Simulation summary

β-Si3N4(0001) with a mixed termination of 6.0 NH2 nm⁻² and 6.0 NH nm⁻², etch step (*N)2(*NH)Si(OH) + HF(g) → (*N)2(*NH)SiF + H2O(g) (HF replacing OH), simulation cell of 1.50 nm² by r²SCAN+rVV10 (remark: this method missed its lab check on barriers) => activation barrier relative to the adsorbed reactants 1.65 eV, TS energy relative to isolated reactants 0.92 eV, E(TS) − E(adsorbed products) 1.73 eV
amorphous Y2Si2O7, reaction Si-O + H2O → Si-OH + H-O of one molecule with one Si-O bond, at one 1.7 Å bond picked for a low product, with the attacked Si bonded to 4 O, and the leaving O to 2 Si and 1 Y at angles of 128° and 139° to the bond by rev-vdW-DF2 on r²SCAN+rVV10 geometries (remark: barely checked against measurements; a learned potential made the glass; other bonds change too; probably about 0.2 eV too low, to judge by coupled cluster on molecules; the search is unsure in glasses with a metal; the highest of 3 saddles; the H passes by way of another atom; includes the molecule's move from another atom, where it may react more easily) => reaction barrier measured from the molecule's most stable state beside the bond 1.33 eV
Si(110), with one H on each top Si atom, etch step (*Si)(*SiH)SiCl2 + HCl(g) → (*SiH)SiCl3 + *SiH (HCl breaking the Si-Si back bond; once the site has reacted with 1 HCl), 1.25 nm² cell by rev-vdW-DF2//r²SCAN+rVV10 (remark: r2SCAN+rVV10 missed its lab check on barriers) => activation barrier relative to the adsorbed reactants 1.49 eV, TS energy relative to isolated reactants 1.24 eV, reverse activation barrier 3.10 eV
clean Si0.5Ge0.5(001)-(2×1) strained to Si (−2.0%), reaction Si2H6(g) → Si2H5* + H* (dissociative adsorption) at the two atoms of one dimer (bare Si and bare Si), A = 2.36 nm² per surface cell by r²SCAN+rVV10 (remark: this method missed its lab check on barriers; one random arrangement of the alloy) => activation barrier relative to the adsorbed state 0.15 eV, E_TS relative to separated reactants -0.46 eV, barrier for the reverse reaction 2.09 eV, maximum uphill energy along the reaction pathway, from any state to any later one 0.15 eV
amorphous TiO2 with 4.1 OH per nm², reaction O-H* + Ru(chd)(CO)3 → O-Ru(CO)3(chd·H)* (Ru(chd)(CO)3 = tricarbonyl(1,3-cyclohexadiene)ruthenium), 1.46 nm² cell by HSE06-D3(BJ)//r²SCAN+rVV10 (remark: r2SCAN+rVV10 missed its lab check on barriers; one patch of a glass that a learned potential made) => activation energy from the adsorbed state 0.92 eV, E_TS relative to the separated reactants -0.20 eV
clean Mo(110), reaction SiMe3(NHSiMe3) → SiMe3* + NHSiMe3* (SiMe3(NHSiMe3) = hexamethyldisilazane), A = 1.12 nm² per cell by optB88-vdW//r²SCAN+rVV10 (remark: r2SCAN+rVV10 missed its lab check on barriers; from a constrained structure, not a true saddle) => activation energy from the adsorbed state 0.16 eV, E_TS relative to the separated reactants -0.76 eV
hydroxylated m-ZrO2(-111) surface (4.5 bridging OH/nm²), reaction Mo(C6H6)2 → Mo(C6H6)* + C6H6, A = 1.33 nm² per cell by HSE06-D3(BJ)//r²SCAN+rVV10 (remark: r2SCAN+rVV10 missed its lab check on barriers; a lower path may exist; from a constrained structure, not a true saddle) => activation energy from the adsorbed state 2.20 eV
clean RuAl(110) surface, etch step CCl4(g) → CCl3 (on 1 Ru) + Cl (on 1 Ru), where the CCl3 is held only through its Cl, with no bond from its C to the surface (CCl4 breaking its C-Cl bond), surface area of 1.00 nm² per cell by rev-vdW-DF2//r²SCAN+rVV10 (remark: not checked against measurements; its electronic state is in doubt; r2SCAN+rVV10's magnetism here may be an artefact) => activation barrier relative to the adsorbed state 0.15 eV, transition state energy with respect to the separated reactants -1.12 eV, effective activation energy E_a,eff (largest uphill climb from any state to a later one) 0.25 eV
amorphous Al2O3 with 7.2 OH per nm², reaction C4H11Si* + H* → C4H10 + H2Si* at a full inhibitor layer of butylsilane (bound by SiH3(nBu) + H* → SiC4H11* + H2; 2.7 per nm²), 1.11 nm² cell by HSE06-D3(BJ)//r²SCAN+rVV10 (remark: r2SCAN+rVV10 missed its lab check on layers' densities and losses; one patch of a glass that a learned potential made; the slab has a lower form) => activation energy barrier 1.87 eV, reaction energy before product desorption -0.55 eV, energy of reaction to the separated products 0.15 eV, E_des of the gaseous product 0.70 eV
α-cristobalite SiO2(101) surface with a single-silanol density of 4.9 nm⁻², reaction O-HfCl3* + H2O → O-HfCl2(OH)* + HCl (co-reactant's ligand exchange; following O-H* + HfCl4 → O-HfCl3* + HCl; the grafted Hf is bonded to one O and one OH of the surface), A = 1.63 nm² per surface cell by ωB97M-V//r²SCAN+rVV10 (remark: r2SCAN+rVV10 missed its lab check on barriers) => activation barrier relative to the adsorbed state 1.04 eV, E_TS relative to separated reactants 0.02 eV, reverse activation barrier measured from the adsorbed final state 0.02 eV, overall activation energy, largest rise from any state to a later one, with desorption included 1.30 eV
bare W(110), reaction C6H13S* + H2O → HexSH + OH* at a full inhibitor layer of hexanethiol (bound by HexSH → C6H13S* + ½ H2; 6.1 per nm²), 1.48 nm² cell by r²SCAN+rVV10 (remark: this method missed its lab check on layers' densities and losses; a higher saddle may lie on the way; an unconfirmed saddle; includes a rearrangement of the surface; the reference surface relaxed to a lower form; the saddle may be that of another motion) => activation energy from the adsorbed state 0.92 eV
clean TiN(100) surface, reaction Ru(EtCp)2 → Ru(EtCp)* + EtCp* (Ru(EtCp)2 = bis(ethylcyclopentadienyl)ruthenium), A = 1.16 nm² per cell by r²SCAN+rVV10 (remark: this method missed its lab check on barriers; a structure isn't fully relaxed; its electronic state is in doubt) => activation energy from the adsorbed state 2.19 eV
a-Si:H (10% H, H12Si108 cell), reaction Si-Si + NH3 → Si-NH2 + H-Si of one molecule with one Si-Si bond, mean of representative bonds, n = 3 by PBE0-D3(BJ) on r²SCAN+rVV10 geometries (remark: barely checked against measurements; a learned potential made the glass; probably about 0.2 eV too low, to judge by coupled cluster on molecules; many such bonds gave no path; at some sites a higher saddle may lie on the way; at some sites it includes the molecule's move from another atom, where it may react more easily) => reaction barrier measured from the molecule's most stable state beside the bond 2.59 eV
bare InP(110) surface, reaction Zn (adatom) + In (top layer) → Zn (top layer) + In (adatom) (an adatom's exchange into the top layer), A = 1.47 nm² per surface cell by HSE06-D3(BJ)//r²SCAN+rVV10 (remark: not checked against measurements) => reaction barrier 1.17 eV, barrier for the reverse reaction 1.52 eV
Ge(001)-(2×1)-H surface, reaction SiCl2(g) + H* → SiHCl2* (insertion in a surface bond) at a surface Sn atom next to Ge, A = 2.56 nm² per surface cell by rev-vdW-DF2//r²SCAN+rVV10 (remark: not checked against measurements) => activation barrier relative to the adsorbed state 0.54 eV, E_TS relative to separated reactants -0.18 eV, barrier for the reverse reaction 1.72 eV
a-MoO3 surface (4.1 OH nm⁻²) representing the native oxide of molybdenum, reaction C3H9Si* + H2 → C3H10Si + H* at a full inhibitor layer of (dimethylamino)trimethylsilane (bound by SiMe3(NMe2) + H* → SiC3H9* + C2H7N; 2.7 per nm²), A = 1.46 nm² per cell by rev-vdW-DF2//r²SCAN+rVV10 (remark: r2SCAN+rVV10 missed its lab check on layers' densities and losses; one patch of a glass that a learned potential made) => activation energy from the adsorbed state 2.28 eV, E_TS relative to the separated reactants 2.31 eV, reaction energy from the separated reactants to the adsorbed products 1.03 eV, ΔE_r for non-interacting reactants going to non-interacting products 1.49 eV, ΔE_rxn (separated reactants → separated products, surface annealed) 1.03 eV, E_des of the gaseous product 0.46 eV
otherwise H-covered Ge(001)-2×1, reaction B(CH3)3(g) → B(CH3)2* + CH3* (dissociative adsorption) at the two atoms of one dimer (bare Ge and bare Ge), 2.56 nm² cell by HSE06-D3(BJ)//r²SCAN+rVV10 (remark: r2SCAN+rVV10 missed its lab check on barriers) => activation barrier relative to the adsorbed state 0.43 eV, E_TS relative to separated reactants -0.08 eV, barrier for the reverse reaction 1.39 eV, maximum uphill energy along the reaction pathway, from any state to any later one 0.43 eV
amorphous SiBCN network in which 8% of the atoms are hydrogen (simulation cell Si28B24N54C8H10), reaction Si-C + H2O → Si-OH + H-C of one molecule with one Si-C bond, one bond picked for low TS energy, r = 1.82 Å, attacked Si coordination: 3 N + 1 C, leaving C coordination: 1 B + 2 Si (106°, 133° to the bond) by r²SCAN+rVV10 (remark: barely checked against measurements; the glass is a bond-switching model; other bonds change too; this glass's gap and easiest reactions may be those of defects; probably about 0.2 eV too low, to judge by coupled cluster on molecules; the attacked bond doesn't fully break) => reaction barrier measured from the molecule's most stable state beside the bond 0.73 eV
H-terminated 4H-SiC(0001) with bilayer steps, reaction SiH2Cl2(g) + H* → SiH2Cl* + HCl(g) (exchange with a surface group; the two bonds swap partners) at a surface C atom at a step's edge, A = 2.62 nm² per surface cell by rev-vdW-DF2//r²SCAN+rVV10 (remark: not checked against measurements) => activation barrier relative to the adsorbed state 3.30 eV, E_TS relative to separated reactants 2.99 eV, reverse activation barrier measured from the adsorbed final state 2.03 eV, overall activation energy, largest rise from any state to a later one, with desorption included 3.30 eV
clean Si(001)-(2×1) surface with one Sb substituted just below the reaction site, reaction SiH4(g) → SiH3* + H* (dissociative adsorption) at the two atoms of one dimer (bare Si and bare Si), A = 2.36 nm² per surface cell by r²SCAN+rVV10 (remark: this method missed its lab check on barriers; a barrierless path may exist; its electronic state is in doubt) => activation barrier relative to the adsorbed state 0.33 eV, E_TS relative to separated reactants -0.02 eV, barrier for the reverse reaction 2.00 eV, maximum uphill energy along the reaction pathway, from any state to any later one 0.33 eV
clean Cu(110), reaction SiMe3(NMe2) → C5H14NSi* + H* (by C-H scission; SiMe3(NMe2) = (dimethylamino)trimethylsilane), A = 1.08 nm² per cell by rev-vdW-DF2//r²SCAN+rVV10 (remark: r2SCAN+rVV10 missed its lab check on barriers) => activation energy from the adsorbed state 1.05 eV, E_TS relative to the separated reactants 0.13 eV
amorphous HfO2 with 6.7 OH per nm², reaction C3H9OSi* + H2O → C3H10OSi + OH* at a full inhibitor layer of hexamethyldisilazane (bound by SiMe3(NHSiMe3) + H* → SiC3H9* + SiC3H11N; 2.5 per nm²), 1.19 nm² cell by r²SCAN+rVV10 (remark: this method missed its lab check on layers' densities and losses; one patch of a glass that a learned potential made) => activation energy from the adsorbed state 1.08 eV, E_TS relative to the separated reactants 0.07 eV, reaction energy from the separated reactants to the adsorbed products -0.19 eV, ΔE_r for non-interacting reactants going to non-interacting products 0.47 eV, E_des of the gaseous product 0.65 eV
GaN(0001):H, reaction GeH4(g) + H* → GeH3* + H2(g) (exchange with a surface group; the molecule's H atom bonds to the surface group's H atom, and the rest of the molecule stays on the surface) at a surface Ga atom, 3/4 ML H, 1.05 nm² supercell by r²SCAN+rVV10 (remark: not checked against measurements) => activation barrier relative to the adsorbed state 1.44 eV, E_TS relative to separated reactants 0.78 eV, reverse activation barrier measured from the adsorbed final state 1.47 eV
clean Ir(111), etch step O2(g) → O (on 1 Ir) + O (on 3 Ir) (O2 breaking its O-O bond), surface area of 1.02 nm² per cell by rev-vdW-DF2//r²SCAN+rVV10 (remark: not checked against measurements) => activation barrier relative to the adsorbed state 0.10 eV, transition state energy with respect to the separated reactants -1.33 eV